First-principles data

GGA-PBEsol gives Ta₂MoFe (space group P4/mmm, No. 123) a Poisson's ratio (Hill average) of 0.343, a longitudinal speed of sound in a polycrystal of 4.999 km/s, a transverse speed of sound in a polycrystal of 2.444 km/s and an elastic Debye temperature of 330.4 K.
r²SCAN predicts that purple plague (AuAl2) (space group Fm-3m) has a Poisson's ratio (Hill average) of 0.331, a longitudinal speed of sound in a polycrystal of 4.835 km/s, a transverse speed of sound in a polycrystal of 2.431 km/s and an elastic Debye temperature of 309.4 K. In experiments on it, the Debye temperature is 297 K (CaF2 type, calorimetric, from 1.4-4.2 K heat capacity, low-temperature calorimetry).
PET-MAD-S 1.6 (machine-learned potential) predicts that Mo₃Rh (space group Pm3̄n, No. 223) has a Poisson's ratio (Hill average) of 0.298, a longitudinal speed of sound in a polycrystal of 5.602 km/s, a transverse speed of sound in a polycrystal of 3.006 km/s and an elastic Debye temperature of 403.5 K.
SevenNet-0 (machine-learned potential) gives CsKNbVN₄ (space group F4̄3m, No. 216) (1 + 1 superlattice) a Poisson's ratio (Hill average) of 0.400, a longitudinal speed of sound in a polycrystal of 6.046 km/s, a transverse speed of sound in a polycrystal of 2.465 km/s and an elastic Debye temperature of 304.9 K.
r²SCAN gives PdGa (space group Pm3̄m, No. 221) a Poisson's ratio (Hill average) of 0.411, a longitudinal speed of sound in a polycrystal of 4.380 km/s, a transverse speed of sound in a polycrystal of 1.704 km/s and an elastic Debye temperature of 235.4 K.
GGA-PBEsol predicts that YbPtSb (space group F4̄3m, No. 216) has a Poisson's ratio (Hill average) of 0.326, a longitudinal speed of sound in a polycrystal of 3.551 km/s, a transverse speed of sound in a polycrystal of 1.804 km/s and an elastic Debye temperature of 211.3 K.
EAM (force field) predicts that WCo₄Pt (space group F4̄3m, No. 216) has a Poisson's ratio (Hill average) of 0.347, a longitudinal speed of sound in a polycrystal of 5.010 km/s, a transverse speed of sound in a polycrystal of 2.425 km/s and an elastic Debye temperature of 349.0 K.